A Zn atom (bonded to 4 O; 3.91 Å from the defect) at interstitial H (charge -1; as a hydroxyl; nearest metals Zn at 2.3 Å, Zn at 2.4 Å, Zn at 2.5 Å, In at 2.8 Å and Zn at 3.0 Å) in amorphous ternary oxide containing indium and zinc in a mole ratio of 1 to 2 was studied in r2SCAN (remark: not checked against measurements; a learned potential made the glass; metals trap two of the electrons, and in HSE06 such forms are almost never as stable as charge +1; without the cell's charged background, about 0.2 eV higher per unit of positive charge; with the core hole its sign may differ), where its initial-state Zn 1s core-level binding energy shift relative to the Zn average in the defect-free film equals -0.11 eV and its Zn 1s binding energy shift without final-state effects, relative to the same atom in the absence of the defect equals -0.08 eV.
A C atom (in C2H6Al; bonded to 2 H and Al, and to Si of the surface) of reacted AlMe3 (split into C2H6Al (on Ni and Si) and CH3 (on Si)) on bare NiSi (010) substrate (Pnma axes, b < a, c) (surface concentration Γ = 0.89 nm⁻²) was studied in PBEsol ΔSCF on r2SCAN+rVV10 geometries (remark: its lab check passed, but had no case like this; the thin slab distorts; the surface is metastable, as it has a lower form; other products may be lower), where its binding energy of the C 1s photoemission line (zero at the Fermi level, calibrated using one measured line) equals 282.58 eV.
Within ωB97M-V/SMD//B3LYP-D4, H$_3$PO$_4$-induced gallium–nitrogen bond cleavage in [Ga(OH)$_3$–NH$_2$]⁻(aq) (a molecular model of GaN under basic conditions) (pathway with the entering group first bound to the metal, at 1 M etchant with 3 more explicit waters) (remark: this method missed its lab check; the metal has fewer neighbors than in many solids, so may react far more easily than its film; the metal may hold too few waters; ωB97M-V's barriers on metals are below measured ones) is found to have an activation free energy at 25 °C (largest rise from the reactants or any earlier minimum) of 33.4 kJ/mol and a log10 of the Eyring rate constant per bond (s⁻¹) at 25 °C and 1 M etchant of 6.9.
the unimolecular decomposition of CoBr(CO)$_2$(g) to Co(CO)$_2$(g) and Br(g) was studied in PBE0-D3(BJ)//ωB97X-D3(BJ) (remark: not checked against measurements; the double hybrid and the other functionals disagree), where its bond dissociation energy (BDE) at 0 K equals 3.40 eV.
The reaction RuCp2 → C10H9Ru* + H* (by C-H scission; RuCp2 = bis(cyclopentadienyl)ruthenium) at a full inhibitor layer of aniline (bound by aniline → C6H6N* + ½ H2; 1.9 per nm²), less one molecule per cell, on Ru (0001), bare (cell footprint 1.57 nm², gas pressure set to 10 Pa) was studied in transition-state theory on r2SCAN+rVV10 (remark: not checked against measurements; assumes that the H is carried off; with estimated vibrations), where its log10 of the site-normalized net reaction rate in s⁻¹ at 150 °C, with competing channels neglected equals 3.6, its log10 of the site-normalized net reaction rate in s⁻¹ at 250 °C, with competing channels neglected equals 4.2 and its log10 of the site-normalized net reaction rate in s⁻¹ at 350 °C, with competing channels neglected equals 4.1.
Within ωB97X-D3(BJ), gaseous ZnMe(OAc)⁺ (doublet, cation of: (acetato)(methyl)zinc) is found to have a Zn–C distance (center to ligand) of 2.191 Å, a min. Zn-O distance (centre to ligand) of 1.950 Å, a longest centre–ligand distance r$_{max}$(Zn–O) of 1.961 Å, a minimum bond angle θ(C–Zn–O) of 141 deg, a θ$_{max}$(C–Zn–O) of 151 deg and an O-Zn-O bond angle of 68 deg.
Within r2SCAN+rVV10, P21/c ZrO$_2$ co-doped with 6.25% Gd and 6.25% Ga on the cation sublattice, charge-compensated by vacancies on 3.12% of O sites (relaxed lattice parameters and positions (zero stress), one Zr$_{28}$Gd$_2$Ga$_2$O$_{62}$ SQS, no configurational averaging) is found to have a CN_eff(Gd) of 6.8, a mean bond length around Gd of 2.311 Å, a CN_eff(Zr) of 6.5, a mean bond length around Zr of 2.134 Å, a CN_eff(Ga) of 4.6 and a mean bond length around Ga of 1.957 Å.
Within r2SCAN-D4//ωB97X-D3(BJ), gaseous BCl2(O2CH) (name: dichloro(formato)borane) (remark: not checked against measurements) is found to have a vertical IE of 10.80 eV, an adiabatic ionization energy of 10.20 eV, an adiabatic electron affinity E$_{ea}$ of 0.91 eV and an anion VDE of 2.63 eV.
Within scalar-relativistic Hartree-Fock, an isolated system of one neutral germanium atom and one neutral gold atom (collision: head-on, energy: CM frame, electronic state: lowest found) (remark: not checked against measurements) is found to have a minimum internuclear distance at a collision energy of 1 eV of 1.962 Å, a minimum internuclear distance at a collision energy of 3 eV of 1.841 Å, a minimum internuclear distance at a collision energy of 10 eV of 1.640 Å, a minimum internuclear distance at a collision energy of 30 eV of 1.417 Å, a minimum internuclear distance at a collision energy of 100 eV of 1.157 Å and a minimum internuclear distance at a collision energy of 300 eV of 0.920 Å.
Within LAK + defect scattering theory, substitutional Cl on the Si site in orthorhombic ZrSi$_2$ (Cmcm) (Si (4c), 1NN: Si, 2.60 Å) (remark: not checked against measurements) is found to have an average residual resistivity per at.% over crystal directions, dilute limit of 54.3 μΩ cm per at.%.
Within ωB97M-V/C-PCM//B3LYP-D4, OH⁻ attack on cluster-modeled low-k organosilicate (Si(OSiH$_3$)$_2$(OH)-CH$_3$) in water with Si-C bond rupture (associative pathway, 3 additional explicit waters, etchant concentration 1 mol/L) (remark: this method missed its lab check; the change with temperature is unreliable) is found to have a log10 of the Eyring rate constant per bond (s⁻¹) at 80 °C and 1 M etchant of -7.0.
Within RPBE, the bcc Ta/fcc Al heterointerface with Ta(110) ∥ Al(111) as the contact planes (listed bottom to top, common cell with 5:6 surface unit cells, peak strain 2.3%, successive crystals' close-packed directions rotated 19°) (remark: the same calculation in r2SCAN missed its lab check; an idealized interface) is found to have a W$_{ad}$ (Al on Ta) of 2.98 J/m2.